Relaxed structures from a DFT study of Te on Si's site at the perfect 60° dislocation in Si (Fd-3m)

They can include metastable forms and reference structures, such as a clean host or a free molecule. Learned potentials proposed many of the starting structures, and made any amorphous part.

The defect in the dipole's cell (Si575Te, charge +1, net moment 1 μB), relaxed in r2SCAN:
576
Lattice="18.2425 -18.9558 -1.0481 21.6862 18.9558 0.6063 0 0 15.3992" pbc="T T T"
Si 23.81 -0.403 -0.19
Si 25.949 0.447 -0.198
Si 17.617 -2.761 -0.065
Si 19.83 -16.202 0.01
Si 22.111 -15.409 0.022
Si 20.04 -6.721 0.047
Si 22.249 -5.926 0.043
Si 15.469 -3.597 0.005
Si 22.08 -3.562 -0.042
Si 28.608 -3.515 0.049
Si 24.282 -2.742 -0.029
Si 15.534 -15.391 0.07
Si 15.657 -13.051 0.137
Si 22.266 -13.045 0.07
Si 24.535 -12.291 0.11
Si 17.859 -12.234 0.089
Si 17.892 -9.88 0.106
Si 24.565 -9.905 0.105
Si 20.101 -9.082 0.08
Si 13.496 -6.832 0.145
Si 26.773 -6.715 0.112
Si 15.636 -5.95 0.086
Si 11.297 -3.18 0.141
Si 13.538 -9.15 0.175
Si 26.813 -9.123 0.163
Si 29.007 -5.859 0.166
Si 11.339 -9.879 0.343
Si 10.893 -0.932 0.33
Te 31.574 -2.533 0.427
Si 9.126 -6.142 0.482
Si 38.816 -0.423 0.515
Si 32.396 -0.022 0.459
Si 34.661 0.491 0.521
Si 6.912 -6.784 0.605
Si 9.143 -3.857 0.587
Si 35.009 2.811 0.736
Si 4.996 -2.747 0.756
Si 30.79 3.849 0.906
Si 33.025 6.771 0.882
Si 5.441 -0.412 0.969
Si 7.714 0.31 1.038
Si 1.162 0.412 0.975
Si 30.809 6.134 1.005
Si 29.055 0.893 1.148
Si 8.403 2.619 1.132
Si 28.596 9.866 1.142
Si 28.642 3.145 1.339
Si 10.842 3.288 1.34
Si 10.84 5.741 1.294
Si 26.439 6.811 1.337
Si 13.083 9.059 1.311
Si 26.399 9.131 1.309
Si 17.676 5.911 1.432
Si 24.296 5.934 1.396
Si 13.092 6.632 1.358
Si 19.888 6.707 1.432
Si 19.838 9.07 1.402
Si 15.341 9.855 1.375
Si 22.049 9.874 1.378
Si 22.1 12.233 1.397
Si 15.405 12.251 1.375
Si 17.679 13.013 1.416
Si 24.306 13.065 1.35
Si 24.465 15.416 1.42
Si 15.62 2.725 1.493
Si 22.306 2.747 1.54
Si 17.828 3.546 1.513
Si 24.456 3.581 1.475
Si 17.867 15.378 1.469
Si 20.145 16.189 1.478
Si 13.972 -0.457 1.673
Si 20.53 -0.413 1.723
Si 27.174 -0.298 1.743
Si 16.11 0.388 1.66
Si 22.707 0.404 1.73
Si 18.742 -3.569 1.877
Si 14.371 -2.807 1.925
Si 20.922 -2.761 1.864
Si 16.544 -16.226 1.977
Si 18.776 -15.395 1.951
Si 18.934 -13.035 2.005
Si 21.17 -12.239 1.998
Si 21.212 -9.873 2.006
Si 16.794 -9.094 2.037
Si 23.447 -9.089 2.021
Si 16.732 -6.742 2.011
Si 23.399 -6.709 1.983
Si 18.915 -5.928 1.965
Si 25.63 -5.897 2.02
Si 12.361 -3.908 2.046
Si 25.473 -3.513 1.95
Si 27.692 -2.626 2.006
Si 14.582 -12.254 2.071
Si 14.611 -9.919 2.098
Si 27.965 -9.928 2.108
Si 30.208 -6.618 2.128
Si 12.432 -6.19 2.122
Si 32.523 -5.903 2.246
Si 10.235 -9.163 2.307
Si 31.177 0.75 2.296
Si 10.227 -6.863 2.367
Si 35.1 -2.746 2.382
Si 32.825 -3.543 2.477
Si 8.125 -2.951 2.547
Si 35.555 -0.405 2.462
Si 37.816 0.391 2.467
Si 5.865 -5.965 2.553
Si 5.94 -3.639 2.649
Si 33.969 3.628 2.681
Si 10.846 -0.899 2.775
Si 31.757 2.972 2.782
Si 34.06 5.957 2.781
Si 2.202 -0.399 2.901
Si 4.488 0.404 2.938
Si 8.569 -0.67 2.958
Si 4.959 2.741 2.995
Si 29.714 6.83 2.98
Si 29.696 9.132 3.039
Si 7.304 3.462 3.06
Si 7.418 5.853 3.092
Si 27.552 6.041 3.242
Si 9.708 6.594 3.196
Si 11.957 9.9 3.215
Si 25.31 9.931 3.227
Si 12.149 2.624 3.321
Si 14.285 5.877 3.304
Si 16.519 6.69 3.344
Si 23.19 6.725 3.32
Si 16.483 9.07 3.31
Si 23.138 9.079 3.296
Si 18.723 9.855 3.328
Si 18.782 12.223 3.341
Si 25.346 12.257 3.261
Si 21.022 13.026 3.334
Si 25.557 2.792 3.416
Si 14.394 3.494 3.382
Si 21.173 3.557 3.446
Si 27.647 3.714 3.37
Si 21.006 5.915 3.363
Si 21.207 15.386 3.396
Si 23.447 16.219 3.375
Si 12.688 0.306 3.501
Si 18.99 2.748 3.46
Si 17.216 -0.423 3.628
Si 19.379 0.401 3.62
Si 23.915 -0.393 3.677
Si 26.086 0.481 3.678
Si 22.074 -3.559 3.817
Si 17.625 -2.766 3.793
Si 24.279 -2.744 3.843
Si 19.837 -16.193 3.865
Si 15.48 -15.424 3.907
Si 22.115 -15.393 3.874
Si 22.275 -13.028 3.921
Si 17.844 -12.249 3.938
Si 20.095 -9.086 3.93
Si 20.038 -6.722 3.896
Si 15.636 -5.955 3.941
Si 22.248 -5.925 3.895
Si 15.48 -3.601 3.85
Si 11.218 -3 3.854
Si 15.634 -13.071 3.976
Si 24.547 -12.268 3.958
Si 17.885 -9.89 3.956
Si 24.588 -9.876 3.954
Si 26.843 -9.079 4.013
Si 13.509 -6.87 4.05
Si 26.826 -6.655 3.964
Si 29.079 -5.767 4.028
Si 29.07 -3.323 3.953
Si 13.542 -9.179 4.056
Si 11.337 -9.899 4.2
Si 31.51 -2.624 4.223
Si 32.094 -0.291 4.213
Si 9.134 -6.097 4.319
Si 34.431 0.424 4.337
Si 6.922 -6.758 4.447
Si 9.134 -3.799 4.411
Si 38.836 -0.426 4.38
Si 5.021 -2.749 4.623
Si 34.938 2.748 4.57
Si 33.017 6.75 4.743
Si 1.157 0.422 4.824
Si 30.8 3.801 4.79
Si 5.543 -0.425 4.86
Si 30.802 6.097 4.871
Si 7.886 0.288 4.976
Si 8.437 2.624 4.994
Si 28.598 9.89 4.987
Si 10.847 5.745 5.149
Si 26.426 6.852 5.132
Si 26.395 9.163 5.129
Si 10.858 3.296 5.2
Si 24.297 5.939 5.239
Si 13.096 6.635 5.208
Si 13.085 9.061 5.163
Si 15.343 9.854 5.227
Si 22.05 9.874 5.23
Si 15.399 12.247 5.237
Si 24.312 13.06 5.213
Si 15.609 2.726 5.34
Si 28.718 2.982 5.326
Si 24.447 3.584 5.328
Si 17.672 5.908 5.284
Si 19.886 6.704 5.285
Si 19.838 9.069 5.255
Si 22.103 12.234 5.251
Si 17.677 13.013 5.269
Si 24.482 15.414 5.285
Si 20.161 16.188 5.341
Si 22.298 2.753 5.384
Si 17.824 3.541 5.364
Si 17.892 15.377 5.352
Si 13.839 -0.502 5.495
Si 16.005 0.377 5.495
Si 22.707 0.41 5.545
Si 20.543 -0.413 5.554
Si 18.742 -3.573 5.733
Si 20.921 -2.761 5.719
Si 27.246 -0.319 5.671
Si 16.517 -16.228 5.817
Si 18.76 -15.399 5.797
Si 21.167 -12.24 5.848
Si 23.407 -6.707 5.831
Si 18.92 -5.93 5.817
Si 12.286 -3.739 5.808
Si 25.528 -3.51 5.782
Si 14.37 -2.81 5.761
Si 27.782 -2.638 5.838
Si 18.928 -13.039 5.854
Si 14.595 -12.273 5.926
Si 21.213 -9.873 5.855
Si 16.797 -9.095 5.888
Si 23.451 -9.086 5.87
Si 16.738 -6.741 5.862
Si 12.383 -6.063 5.938
Si 25.641 -5.892 5.869
Si 14.626 -9.948 5.957
Si 27.971 -9.918 5.957
Si 30.225 -6.614 5.98
Si 10.237 -9.143 6.148
Si 32.515 -5.87 6.094
Si 32.655 -3.479 6.146
Si 10.218 -6.841 6.207
Si 35.004 -2.749 6.201
Si 31.376 0.66 6.225
Si 35.482 -0.414 6.257
Si 37.769 0.391 6.292
Si 5.883 -5.96 6.409
Si 8.188 -2.951 6.42
Si 29.095 0.879 6.4
Si 5.987 -3.631 6.514
Si 34.005 3.629 6.541
Si 31.819 2.941 6.643
Si 34.075 5.955 6.634
Si 2.186 -0.395 6.735
Si 4.452 0.417 6.75
Si 4.961 2.748 6.838
Si 29.705 6.853 6.822
Si 8.773 -0.728 6.915
Si 7.306 3.48 6.901
Si 7.42 5.866 6.937
Si 29.699 9.152 6.881
Si 9.709 6.604 7.044
Si 27.573 3.889 7.136
Si 27.502 6.171 7.06
Si 23.143 9.08 7.147
Si 11.96 9.906 7.067
Si 25.328 9.905 7.088
Si 25.365 12.242 7.118
Si 12.152 2.592 7.179
Si 14.391 3.484 7.236
Si 14.281 5.869 7.156
Si 21.014 5.914 7.214
Si 16.515 6.686 7.196
Si 23.199 6.727 7.17
Si 16.48 9.066 7.162
Si 18.719 9.853 7.179
Si 18.776 12.22 7.193
Si 21.016 13.022 7.186
Si 23.438 16.223 7.222
Si 18.992 2.749 7.31
Si 25.559 2.792 7.254
Si 21.177 3.554 7.298
Si 21.207 15.381 7.254
Si 17.213 -0.418 7.441
Si 12.752 0.279 7.425
Si 19.389 0.401 7.448
Si 23.817 -0.402 7.51
Si 25.957 0.441 7.5
Si 17.607 -2.761 7.633
Si 19.831 -16.199 7.711
Si 22.116 -15.402 7.722
Si 20.04 -6.723 7.746
Si 22.25 -5.926 7.742
Si 15.462 -3.598 7.704
Si 22.093 -3.561 7.656
Si 24.303 -2.74 7.671
Si 15.489 -15.428 7.769
Si 15.638 -13.078 7.836
Si 22.275 -13.033 7.77
Si 24.549 -12.271 7.81
Si 17.844 -12.249 7.789
Si 17.887 -9.89 7.805
Si 24.59 -9.877 7.805
Si 20.097 -9.086 7.779
Si 13.493 -6.833 7.844
Si 26.835 -6.65 7.814
Si 15.633 -5.95 7.785
Si 29.087 -3.306 7.825
Si 11.297 -3.18 7.841
Si 13.536 -9.15 7.875
Si 26.846 -9.076 7.863
Si 29.088 -5.758 7.878
Si 11.338 -9.879 8.043
Si 10.894 -0.932 8.031
Si 31.533 -2.626 8.058
Si 32.239 -0.32 8.146
Si 9.126 -6.142 8.182
Si 38.811 -0.424 8.215
Si 34.513 0.403 8.219
Si 6.912 -6.784 8.306
Si 9.143 -3.856 8.287
Si 34.956 2.738 8.431
Si 5.001 -2.748 8.457
Si 30.795 3.843 8.601
Si 33.024 6.772 8.581
Si 5.446 -0.412 8.669
Si 7.717 0.31 8.737
Si 1.159 0.413 8.675
Si 30.81 6.129 8.703
Si 29.045 0.91 8.847
Si 8.406 2.619 8.832
Si 28.595 9.867 8.844
Si 28.641 3.158 9.039
Si 10.844 3.289 9.04
Si 10.841 5.742 8.993
Si 26.438 6.812 9.039
Si 13.085 9.059 9.011
Si 26.398 9.131 9.01
Si 17.675 5.912 9.133
Si 24.296 5.933 9.095
Si 13.093 6.633 9.057
Si 19.887 6.707 9.131
Si 19.838 9.069 9.103
Si 15.341 9.862 9.075
Si 22.049 9.873 9.078
Si 22.1 12.231 9.099
Si 15.391 12.257 9.075
Si 17.666 13.02 9.116
Si 24.306 13.063 9.051
Si 24.473 15.414 9.122
Si 15.62 2.725 9.193
Si 22.306 2.748 9.239
Si 17.827 3.547 9.213
Si 24.457 3.58 9.173
Si 17.843 15.388 9.172
Si 20.131 16.189 9.181
Si 13.972 -0.457 9.373
Si 20.528 -0.412 9.419
Si 27.179 -0.294 9.449
Si 16.11 0.389 9.359
Si 22.705 0.406 9.425
Si 20.91 -2.762 9.548
Si 18.766 -15.397 9.646
Si 18.733 -3.57 9.568
Si 25.522 -3.502 9.628
Si 14.368 -2.807 9.625
Si 16.53 -16.233 9.671
Si 18.931 -13.037 9.702
Si 21.169 -12.238 9.695
Si 21.215 -9.871 9.703
Si 16.791 -9.098 9.735
Si 23.452 -9.083 9.718
Si 16.728 -6.745 9.709
Si 23.408 -6.704 9.678
Si 18.91 -5.93 9.661
Si 25.641 -5.886 9.712
Si 12.359 -3.909 9.746
Si 27.767 -2.61 9.68
Si 14.577 -12.26 9.768
Si 14.608 -9.924 9.795
Si 27.97 -9.924 9.806
Si 30.222 -6.623 9.828
Si 12.431 -6.19 9.822
Si 32.512 -5.879 9.946
Si 10.234 -9.162 10.006
Si 32.643 -3.492 9.986
Si 31.172 0.716 9.964
Si 10.227 -6.862 10.067
Si 34.996 -2.755 10.053
Si 35.517 -0.427 10.136
Si 8.127 -2.952 10.248
Si 37.786 0.385 10.156
Si 5.865 -5.965 10.254
Si 5.943 -3.639 10.351
Si 33.96 3.619 10.371
Si 10.848 -0.9 10.475
Si 31.757 2.938 10.467
Si 34.057 5.948 10.476
Si 2.205 -0.4 10.597
Si 4.49 0.405 10.636
Si 8.571 -0.671 10.658
Si 4.961 2.742 10.693
Si 29.714 6.827 10.677
Si 29.696 9.13 10.739
Si 7.305 3.464 10.758
Si 7.421 5.855 10.791
Si 27.552 6.041 10.945
Si 9.708 6.596 10.894
Si 11.958 9.899 10.916
Si 25.31 9.93 10.929
Si 12.149 2.623 11.02
Si 14.285 5.876 11.003
Si 16.519 6.691 11.045
Si 23.19 6.724 11.019
Si 16.481 9.072 11.009
Si 23.138 9.078 10.996
Si 18.721 9.857 11.027
Si 18.776 12.225 11.037
Si 25.347 12.256 10.962
Si 21.018 13.026 11.033
Si 25.556 2.794 11.116
Si 14.395 3.493 11.082
Si 21.172 3.557 11.145
Si 27.648 3.713 11.073
Si 21.006 5.915 11.063
Si 21.207 15.386 11.089
Si 23.448 16.219 11.072
Si 12.689 0.305 11.201
Si 18.989 2.748 11.159
Si 17.216 -0.423 11.326
Si 19.378 0.401 11.318
Si 23.908 -0.391 11.371
Si 26.079 0.484 11.375
Si 15.48 -3.602 11.549
Si 22.059 -3.562 11.489
Si 17.625 -2.767 11.489
Si 24.256 -2.744 11.494
Si 19.834 -16.194 11.558
Si 15.477 -15.426 11.603
Si 22.114 -15.394 11.569
Si 22.273 -13.03 11.618
Si 17.842 -12.251 11.635
Si 20.093 -9.088 11.626
Si 20.034 -6.725 11.59
Si 15.635 -5.956 11.64
Si 22.243 -5.927 11.585
Si 11.22 -3 11.556
Si 15.632 -13.073 11.673
Si 24.545 -12.27 11.655
Si 17.883 -9.891 11.652
Si 24.585 -9.878 11.652
Si 26.841 -9.082 11.71
Si 13.508 -6.872 11.748
Si 26.82 -6.659 11.66
Si 29.072 -5.771 11.718
Si 29.044 -3.326 11.667
Si 13.541 -9.182 11.753
Si 11.335 -9.902 11.898
Si 31.482 -2.621 11.881
Si 32.084 -0.294 11.899
Si 9.135 -6.097 12.02
Si 34.426 0.419 12.022
Si 6.922 -6.758 12.147
Si 9.136 -3.799 12.112
Si 38.832 -0.428 12.06
Si 5.021 -2.749 12.322
Si 34.934 2.745 12.261
Si 33.014 6.745 12.437
Si 1.154 0.42 12.515
Si 30.799 3.786 12.473
Si 5.543 -0.425 12.559
Si 30.8 6.086 12.565
Si 7.885 0.288 12.675
Si 8.437 2.624 12.692
Si 28.599 9.89 12.686
Si 10.846 5.744 12.847
Si 26.427 6.851 12.834
Si 26.395 9.162 12.83
Si 10.858 3.295 12.898
Si 24.296 5.941 12.94
Si 13.096 6.632 12.908
Si 13.084 9.056 12.86
Si 15.34 9.856 12.927
Si 22.05 9.873 12.929
Si 22.102 12.234 12.948
Si 15.393 12.252 12.921
Si 24.311 13.06 12.912
Si 15.609 2.725 13.04
Si 28.721 2.965 13.029
Si 24.445 3.586 13.027
Si 17.672 5.908 12.984
Si 19.886 6.704 12.984
Si 19.838 9.069 12.953
Si 17.67 13.014 12.967
Si 17.865 15.379 13.002
Si 24.481 15.414 12.983
Si 20.144 16.187 13.022
Si 22.297 2.753 13.083
Si 17.824 3.54 13.064
Si 13.841 -0.503 13.195
Si 16.006 0.376 13.195
Si 22.704 0.41 13.243
Si 20.541 -0.414 13.252
Si 18.746 -3.572 13.428
Si 25.426 -3.533 13.439
Si 20.924 -2.762 13.408
Si 27.226 -0.323 13.372
Si 16.525 -16.223 13.511
Si 18.765 -15.399 13.493
Si 21.165 -12.245 13.546
Si 23.388 -6.72 13.526
Si 18.922 -5.93 13.514
Si 12.289 -3.74 13.509
Si 14.374 -2.811 13.462
Si 27.633 -2.669 13.466
Si 18.927 -13.039 13.551
Si 14.599 -12.27 13.624
Si 21.206 -9.878 13.552
Si 16.799 -9.093 13.586
Si 23.441 -9.098 13.567
Si 16.74 -6.74 13.56
Si 12.384 -6.064 13.638
Si 25.617 -5.911 13.558
Si 14.628 -9.945 13.655
Si 27.963 -9.926 13.656
Si 30.205 -6.625 13.671
Si 32.755 -3.517 13.696
Si 10.238 -9.145 13.847
Si 32.507 -5.895 13.8
Si 10.219 -6.842 13.906
Si 35.057 -2.74 13.889
Si 35.509 -0.399 13.934
Si 31.382 0.682 13.9
Si 37.791 0.393 13.982
Si 5.882 -5.96 14.109
Si 8.187 -2.951 14.12
Si 29.097 0.853 14.108
Si 5.985 -3.63 14.213
Si 34.015 3.635 14.235
Si 31.823 2.964 14.345
Si 34.077 5.96 14.331
Si 2.181 -0.395 14.428
Si 4.448 0.416 14.446
Si 4.957 2.746 14.535
Si 29.707 6.85 14.517
Si 8.772 -0.728 14.615
Si 7.303 3.477 14.599
Si 7.416 5.862 14.636
Si 29.7 9.149 14.578
Si 9.706 6.599 14.742
Si 27.577 3.879 14.835
Si 27.505 6.164 14.76
Si 23.143 9.081 14.846
Si 11.956 9.896 14.764
Si 25.327 9.906 14.788
Si 25.364 12.244 14.816
Si 12.151 2.592 14.879
Si 14.391 3.483 14.936
Si 14.281 5.868 14.856
Si 21.014 5.913 14.914
Si 16.515 6.685 14.895
Si 23.199 6.727 14.87
Si 16.48 9.066 14.859
Si 18.719 9.853 14.877
Si 18.778 12.22 14.886
Si 21.016 13.023 14.882
Si 21.198 15.383 14.938
Si 23.431 16.223 14.915
Si 18.993 2.747 15.009
Si 25.556 2.796 14.953
Si 21.177 3.553 14.999
Si 17.214 -0.419 15.142
Si 12.752 0.278 15.124
Si 19.39 0.4 15.149
